When BaYInO4 (P21/c) is calculated with r2SCAN shifted to the HSE06 gap, the refractive index extrapolated to infinite wavelength is 1.96, the optical permittivity ε_opt is 3.83, the refractive index at a wavelength of 589 nm is 1.99, the Δn(λ → ∞) is 0.024, the birefringence at 589 nm is 0.025 and the Abbe number is 36.
When PtAsS4 (C2/m) is calculated with r2SCAN+rVV10, the ρ × λ (worst axis) is 112 ×10⁻¹⁶ Ω m².
We ran r2SCAN on CaPdUSe3 (P21/m) and found that its Pd 4d electron count per atom (filled states) is 9.3, its occupied Pd 4d band center relative to the Fermi level is -2.61 eV, its U 6d electron count per atom (filled states) is 2.4, its U 5f electron count per atom (filled states) is 3.0, its occupied U 5f band center relative to the Fermi level is -0.85 eV and its Se 4p electron count per atom (filled states) is 4.7.
We ran r2SCAN+U on Na2Ba6Mn2Ta2O17 (P-3m1) and found that its Curie-Weiss temperature θ_CW is -2.9 K.
We ran r2SCAN shifted to the HSE06 gap on KCuZrSe3 (Cmcm) and found that its real part of the refractive index for E ∥ a at 589 nm is 3.86, its n (E ∥ b, λ = 589 nm) is 2.70 and its refractive index for 589 nm light polarised parallel to the c-axis is 3.77.
We ran r2SCAN + spin-orbit coupling on Rb7O2Br3 (I4/mmm) and found that its valence-band spin splitting is 0.00 meV, its VB spin-splitting coefficient α is 0.00 eV Å, its CB spin splitting is 0.00 meV and its SOC-induced spin-splitting parameter α (conduction band) is 0.00 eV Å.
When TlBiMnF6 (P-31c) is calculated with r2SCAN+U, the zz component of the Mn electric-field-gradient tensor in its principal axis system is 1.45 ×10²¹ V/m², the asymmetry parameter of the electric field gradient at Mn is 0.00, the abs(C_Q) for Mn is 11.6 MHz, the highest nuclear quadrupole resonance frequency of manganese is 3.47 MHz, the zz component of the F electric-field-gradient tensor in its principal axis system is 4.28 ×10²¹ V/m² and the asymmetry parameter of the electric field gradient at F is 0.98.
When CsAgNpSe3 (Cmcm) is calculated with r2SCAN+rVV10, the occupied Np 5f band centre relative to the VBM is -0.83 eV, the Se 4p electron count per atom (filled states) is 4.6 and the occupied Se 4p band centre relative to the VBM is -2.02 eV.
When Mg14ZnFeO16 (P4/mmm) is calculated with r2SCAN+U shifted to the HSE06 gap, the direct absorption onset at α = 1 μm⁻¹ is 4.98 eV, the calculated absorption threshold measured from the band-gap energy is 1.40 eV, the direct absorption onset at α = 10 μm⁻¹ is 5.64 eV, the α_dir(589 nm) is 0.00 per μm and the theoretical maximum power conversion efficiency of a 0.5 μm thick solar cell from direct absorption is 0.0 %.
When HfTa3Ga2 (Fmm2) is calculated with r2SCAN, the ⟨V_Bader⟩(Hf) is 14.7 Å³, the ⟨V_Bader⟩(Ta) is 18.3 Å³ and the ⟨V_Bader⟩(Ga) is 17.1 Å³.
When Ba2MgBi3 (Pnma) is calculated with r2SCAN+rVV10, the mean Bader effective charge Q_B of Ba is 1.26 e, the mean Bader effective charge Q_B of Mg is 1.46 e and the mean Bader effective charge Q_B of Bi is -1.32 e.
We ran r2SCAN on Sc2MoAl3 (R-3m) and found that its Sc 3d electron count per atom (filled states) is 1.7, its occupied Sc 3d band center relative to the Fermi level is -1.49 eV, its Mo 4d electron count per atom (filled states) is 5.6, its occupied Mo 4d band center relative to the Fermi level is -1.72 eV, its Al 3p electron count per atom (filled states) is 2.4 and its occupied Al 3p band center relative to the Fermi level is -3.00 eV.